Simulation summary

When Mg12Sc2YSi (P2_1/m, #11) is calculated with DFT-r2SCAN, the shear modulus is 20 GPa and the modulus of elasticity is 52 GPa.
We ran DFT-PBEsol on Ti5RbO4Te2 (P4/mmm, #123) and found that its shear modulus is 36 GPa and its modulus of elasticity is 92 GPa.